First-principles data

- PbTh (P4/mmm): r2SCAN+SOC density of states within about 0.2 eV of the Fermi energy 0.494 states/eV per atom, mean Fermi speed 3.833 10⁵ m/s
- LuGa2 (P6/mmm): HSE06 (remark: without LO-TO splitting) top zone-centre optical mode 234 cm⁻¹
- TlBa2P2 (Cmc2_1): PET-OMat-S (machine-learned potential) lowest zone-center optical phonon frequency (negative if imaginary) 38.37 cm⁻¹
- Ga3ZnPt4Y2 (P-4m2), -2.4% [110] uniaxial strain: PBEsol density of states within about 0.2 eV of the Fermi energy 0.427 states/eV per atom, strain energy Es 4.609 meV atom⁻¹, σ_uniaxial (tensile > 0) -3.496 GPa